With transition-state theory on r²SCAN+rVV10 (no better than guessing on published processes), we obtain for the initial uptake of WCl5 after the inhibitor acetylacetone (enol) (100 Pa; a layer with a one-molecule gap in each cell wherever it stays) on bare W(110) versus amorphous SiO2 with 4.1 OH per nm² (precursor at 10 Pa) (remark: this method missed its lab check on sticking probabilities; first steps on ideal surfaces, not a film's selectivity; one patch of a glass that a learned potential made; the slab has a lower form; this approach missed its lab check on selectivity; uptake on W(110) may be too high) a log10 uptake rate on W(110) minus log10 uptake rate on SiO2 at 250 °C of 0.1, a log10 uptake rate on W(110) minus log10 uptake rate on SiO2 at 400 °C of 0.7 and a log10 uptake rate on W(110) minus log10 uptake rate on SiO2 at 550 °C of 1.2.